When MgPbHfTiO6 (space group R3m) is calculated with HSE06, the computed energy gap is 4.1 eV.
We ran vdW-DF-C09 on AgIn (space group C2/m) and found that its average DOS within approximately ±0.2 eV of the Fermi level is 0.328 states/eV per atom and its mean Fermi speed is 11.94 10⁵ m/s.
When the (110) face of B2 AuMg (d_slab = 18.4 Å) is calculated with LDA (VWN), the average DOS within approximately ±0.2 eV of the Fermi level is 0.319 states/eV per atom.
When the (110) face of SnS2 (tin disulfide) (space group I-42d) (d_slab = 12.2 Å) is calculated with PBEsol, the average nearest-neighbor distance ⟨dNN⟩ is 2.362 angstrom, the film thickness (nucleus to nucleus) is 11.59 angstrom and the smallest interatomic separation is 2.212 angstrom.
As measured, RbO (Immm) has a formation enthalpy of -472 kJ/mol for Rb2O2 (298 K). We ran WC on RbO (space group Immm) (remark: doubtful: it includes the strain energy of another functional's geometry) and found that its ΔHf is -1.1 eV/atom.
When PbSn (space group Pmma) is calculated with WC, the computed energy gap is 0.0 eV.
We ran PBE on the (100) face of AlNO4 (space group I-4) (d_slab = 9.2 Å) and found that its average nearest-neighbor distance ⟨dNN⟩ is 1.417 angstrom, its film thickness (nucleus to nucleus) is 10.88 angstrom and its smallest interatomic separation is 1.209 angstrom.
We ran optB88-vdW on a sheet of C (carbon) (space group R-3m) (2 layers thick) (remark: doubtful: the cell's symmetry or starting geometry may have kept it from a lower structure) and found that its cleavage energy Ecl is 0.5 J m⁻².